At the PBEsol level, tetragonal Ti2HfCN2 in I4/mmm shows a ρ_0λ within the basal plane of 8.608 10⁻¹⁶ Ω m², a ρλ along the c-axis of 7.996 10⁻¹⁶ Ω m², a ν (Hill average) of 0.211, a longitudinal sound velocity v_l (polycrystalline) of 7.974 km s⁻¹, a polycrystalline transverse sound velocity of 4.826 km s⁻¹ and a θ_D from elastic constants of 728.8 K.

According to PBEsol, NiAs-type PdTe has a ρ_0λ within the basal plane of 11.55 10⁻¹⁶ Ω m² and a ρλ along the c-axis of 6.858 10⁻¹⁶ Ω m².

At the r2SCAN level, bcc Li ((111) plane strained biaxially by -2.25%) shows a ρ_0λ within the basal plane of 9.398 10⁻¹⁶ Ω m², a ρλ along the c-axis of 9.549 10⁻¹⁶ Ω m², a strain energy of 1.644 meV atom⁻¹ and an average in-plane stress (σ_xx + σ_yy)/2 (tensile > 0) of -0.669 GPa.

At the PBEsol level, CdI2-type PdTe2 (2 GPa) shows a ρ_0λ within the basal plane of 11.92 10⁻¹⁶ Ω m² and a ρλ along the c-axis of 12.61 10⁻¹⁶ Ω m².

At the optB88-vdW level, B2 RuAl (+2.4% biaxial strain parallel to (001), zero out-of-plane strain) shows a ρ_0λ within the basal plane of 5.940 10⁻¹⁶ Ω m², a ρλ along the c-axis of 5.582 10⁻¹⁶ Ω m² and an average in-plane stress (σ_xx + σ_yy)/2 (tensile > 0) of 9.775 GPa.

According to PBEsol, MoP in P-6m2 (+1.6% uniaxial strain along [0001]) has a ρ_0λ within the basal plane of 12.57 10⁻¹⁶ Ω m², a ρλ along the c-axis of 8.936 10⁻¹⁶ Ω m², a strain energy of 4.550 meV atom⁻¹ and an applied uniaxial stress (σ > 0 for tension) of 6.333 GPa.

According to r2SCAN, Au2CuAl in I-4m2 has a ρ_0λ within the basal plane of 10.60 10⁻¹⁶ Ω m², a ρλ along the c-axis of 15.47 10⁻¹⁶ Ω m² and a ν (Hill average) of 0.424.

According to r2SCAN, AuCu3-type YIn3 (+1.5% biaxial strain parallel to (001), zero out-of-plane strain) has a ρ_0λ within the basal plane of 12.08 10⁻¹⁶ Ω m², a ρλ along the c-axis of 10.49 10⁻¹⁶ Ω m², a strain energy of 5.006 meV atom⁻¹ and an average in-plane stress (σ_xx + σ_yy)/2 (tensile > 0) of 2.077 GPa.

At the r2SCAN level, B2 CoAl in Pm-3m ((001) plane strained biaxially by -0.8%) shows a ρ_0λ within the basal plane of 20.61 10⁻¹⁶ Ω m², a ρλ along the c-axis of 17.52 10⁻¹⁶ Ω m², a strain energy of 1.773 meV atom⁻¹ and an average in-plane stress (σ_xx + σ_yy)/2 (tensile > 0) of -3.013 GPa.

At the PBEsol level, Ta2WRu in P4/mmm shows a ρ_0λ within the basal plane of 15.52 10⁻¹⁶ Ω m², a ρλ along the c-axis of 16.59 10⁻¹⁶ Ω m², a ν (Hill average) of 0.324, a longitudinal sound velocity v_l (polycrystalline) of 4.973 km s⁻¹, a polycrystalline transverse sound velocity of 2.540 km s⁻¹ and a θ_D from elastic constants of 336.2 K.

At the PBE level, RuMo in R-3m shows a ρ_0λ within the basal plane of 4.165 10⁻¹⁶ Ω m² and a ρλ along the c-axis of 6.051 10⁻¹⁶ Ω m².

According to PBEsol, MoWN2 in P-6m2 has a ρ_0λ within the basal plane of 6.039 10⁻¹⁶ Ω m² and a ρλ along the c-axis of 4.697 10⁻¹⁶ Ω m².

According to PBE, trigonal AlCu in P3m1 has a ρ_0λ within the basal plane of 10.28 10⁻¹⁶ Ω m² and a ρλ along the c-axis of 9.715 10⁻¹⁶ Ω m².

According to PBEsol, tetragonal LaC2 in I4/mmm has a ρ_0λ within the basal plane of 14.10 10⁻¹⁶ Ω m² and a ρλ along the c-axis of 9.611 10⁻¹⁶ Ω m².

According to r2SCAN, rhombohedral Hf2CP in R-3m has a ρ_0λ within the basal plane of 10.44 10⁻¹⁶ Ω m² and a ρλ along the c-axis of 28.23 10⁻¹⁶ Ω m².

At the r2SCAN level, bct Sn in I4/mmm shows a ρ_0λ within the basal plane of 5.775 10⁻¹⁶ Ω m² and a ρλ along the c-axis of 6.863 10⁻¹⁶ Ω m².

At the PBEsol level, trigonal Ta2VNbC2 in P3m1 shows a ρ_0λ within the basal plane of 30.61 10⁻¹⁶ Ω m², a ρλ along the c-axis of 32.95 10⁻¹⁶ Ω m², a ν (Hill average) of 0.289, a longitudinal sound velocity v_l (polycrystalline) of 6.049 km s⁻¹, a polycrystalline transverse sound velocity of 3.293 km s⁻¹ and a θ_D from elastic constants of 465.6 K.

According to r2SCAN, AlB2-type ScB2 in P6/mmm has a ρ_0λ within the basal plane of 9.950 10⁻¹⁶ Ω m² and a ρλ along the c-axis of 12.28 10⁻¹⁶ Ω m².

At the PBEsol level, hexagonal Au2CuIn in P-6m2 shows a ρ_0λ within the basal plane of 12.73 10⁻¹⁶ Ω m², a ρλ along the c-axis of 12.81 10⁻¹⁶ Ω m², a ν (Hill average) of 0.430, a longitudinal sound velocity v_l (polycrystalline) of 3.218 km s⁻¹, a polycrystalline transverse sound velocity of 1.124 km s⁻¹ and a θ_D from elastic constants of 147.8 K.

At the PBE level, face-centered cubic Al (-2% [001] uniaxial strain) shows a ρ_0λ within the basal plane of 5.038 10⁻¹⁶ Ω m², a ρλ along the c-axis of 5.242 10⁻¹⁶ Ω m² and an applied uniaxial stress (σ > 0 for tension) of -1.866 GPa.

According to PBEsol, tetragonal MoTaW2 in P4mm (lattice fixed to that of TiTaW2) has a ρ_0λ within the basal plane of 8.374 10⁻¹⁶ Ω m² and a ρλ along the c-axis of 8.774 10⁻¹⁶ Ω m².

At the r2SCAN level, hexagonal AlNbC2 in P-6m2 shows a ρ_0λ within the basal plane of 39.38 10⁻¹⁶ Ω m², a ρλ along the c-axis of 53.89 10⁻¹⁶ Ω m², a ν (Hill average) of 0.255, a longitudinal sound velocity v_l (polycrystalline) of 8.534 km s⁻¹, a polycrystalline transverse sound velocity of 4.893 km s⁻¹ and a θ_D from elastic constants of 733.5 K.

At the PBEsol level, hcp Ag in P63/mmc shows a ρ_0λ within the basal plane of 7.986 10⁻¹⁶ Ω m² and a ρλ along the c-axis of 8.749 10⁻¹⁶ Ω m².

At the PBEsol level, TiMoC in I-4m2 shows a ρ_0λ within the basal plane of 14.01 10⁻¹⁶ Ω m², a ν (Hill average) of 0.290, a longitudinal sound velocity v_l (polycrystalline) of 7.154 km s⁻¹, a polycrystalline transverse sound velocity of 3.891 km s⁻¹ and a θ_D from elastic constants of 554.9 K.